{"formula": "CuAlSe2", "sg": "P42/m", "case": "Cd substituting for Cu, 1 in 8", "xc": "r2SCAN+D3(BJ)-ATM", "net spin moment of the cell [μB]": 1, "largest spin moment on one atom [μB]": 0.281}
{"formula": "NaAg3HfS4", "sg": "No. 215", "case": "neutral antisite silver on the sulfur sublattice, 36-atom supercell", "xc": "SCAN+rVV10", "net spin moment of the cell [μB]": 0.996, "largest spin moment on one atom [μB]": 0.196}
{"formula": "InFeB2O6", "sg": "No. 148", "case": "magnesium incorporated on the indium sublattice, sublattice concentration 1/7", "xc": "DFT-LDA", "remark": "not the ground state", "net spin moment of the cell [μB]": 34, "largest spin moment on one atom [μB]": 4.151}
{"formula": "Mg2Cd2S3Te", "sg": "No. 160", "case": "arsenic incorporated on the tellurium sublattice, sublattice concentration 1/4", "xc": "SOGGA", "remark": "doubtful: the moment doesn't fit the electron count, so bands are partly filled on this k-mesh", "net spin moment of the cell [μB]": 0.558, "largest spin moment on one atom [μB]": 0.147}
{"formula": "MgMnC2O6", "sg": "No. 148", "case": "iron incorporated on the manganese sublattice, sublattice concentration 1/4", "xc": "r2SCAN meta-GGA", "net spin moment of the cell [μB]": 19, "largest spin moment on one atom [μB]": 4.449}
{"formula": "LiHg2AlSe4", "sg": "No. 82", "case": "silver incorporated on the mercury sublattice (site 1 of 2), sublattice concentration 1/10", "xc": "r2SCAN+D3(BJ)-ATM", "net spin moment of the cell [μB]": 1, "largest spin moment on one atom [μB]": 0.128}
{"formula": "Fr3LuF6", "sg": "No. 87", "case": "neutral missing fluorine atom (4-fold site), 30-atom supercell", "xc": "r2SCAN meta-GGA", "net spin moment of the cell [μB]": 1, "largest spin moment on one atom [μB]": 0.039}
{"formula": "YNi12", "sg": "No. 139", "case": "neutral hydrogen interstitial, 26-atom supercell", "xc": "HSE06 hybrid DFT", "net spin moment of the cell [μB]": 16.91, "largest spin moment on one atom [μB]": 0.969}